Computed values

crystal	space group	system	theory	result
HfZr3NbN5	Imm2	(010) surface, 9.0 Å film	PBEsol	DOS within ~0.2 eV of EF 0.313 states/eV per atom
Ti6GaN	R-3, No. 148	-	r2SCAN	DOS within ~0.2 eV of EF 0.834 states/eV per atom
TaV3Ga2C2	P3m1, No. 156	-	PBEsol	DOS within ~0.2 eV of EF 0.543 states/eV per atom
InAl3N2As2	P3m1, No. 156	-	HSE06	DOS within ~0.2 eV of EF 0.050 states/eV per atom
NdRhSi3	I4mm	(100) surface, 4.2 Å film	PBEsol	DOS within ~0.2 eV of EF 1.305 states/eV per atom; degree of spin polarisation around EF 66.45 %; largest atomic spin magnetic moment 3.276 μ_B
PtSeTe	P3m1, No. 156	-	PBEsol	DOS within ~0.2 eV of EF 0.344 states/eV per atom; ⟨vF⟩ 5.346 10⁵ m/s
CoTi2S4	C2/m	(001) surface, 15.3 Å film	HSE06	DOS within ~0.2 eV of EF 0.382 states/eV per atom
TaNi2Te3	P21/m, No. 11	two-dimensional (2D) nanosheet, 1 layer	HISS	DOS within ~0.2 eV of EF 0.229 states/eV per atom
CrB-type tungsten monoboride	-	(100) facet, 7.9 Å film	PBEsol	DOS within ~0.2 eV of EF 0.519 states/eV per atom
Ta4Mo	I4/m	(100) surface, 10.9 Å film	HSE06	DOS within ~0.2 eV of EF 0.783 states/eV per atom
Hf3Au2CuAl3	P-62m	(10-10) surface, 17.5 Å film	LDA	DOS within ~0.2 eV of EF 0.556 states/eV per atom
Mg4Sn3	Immm, No. 71	(100) facet, 6.5 Å film	r2SCAN	DOS within ~0.2 eV of EF 0.431 states/eV per atom
YPtNi	P-62m, No. 189	-	HSE06	DOS within ~0.2 eV of EF 0.355 states/eV per atom
CrB-type HfAl	Cmcm, No. 63	-	PBEsol	DOS within ~0.2 eV of EF 0.586 states/eV per atom; ⟨vF⟩ 4.623 10⁵ m/s
TaWMo2P4	P3m1, No. 156	(11-20) facet, 6.4 Å film	r2SCAN	DOS within ~0.2 eV of EF 0.774 states/eV per atom
Pt7Au2	P-31m, No. 162	-	HSE06	DOS within ~0.2 eV of EF 0.852 states/eV per atom